{"compound": "monoclinic HfO2", "space_group": "P21/c", "system": "Y on Hf's site next to interstitial H, charge 0", "method": "r2SCAN", "remark": "such values missed their lab check", "defect-induced change in the 1s binding energy of one oxygen atom 5.1 Å from the center of the defect (initial-state model, relative to the perfect crystal) [eV]": 0.20}